We ran r²SCAN+SOC on neutral antisite palladium on the germanium sublattice (Pd_Ge) in PdGeTe (space group P213) (24-atom simulation cell) and found that its density of states within about 0.4 eV of the Fermi level is 0.356 states/eV per atom. When a thin (100)-oriented layer of MnPd2Ga (t_film ≈ 8 Å, surface ∥ parent {110}_tet) is calculated with HSE06, the magnetic moment is 1.2 μB/atom.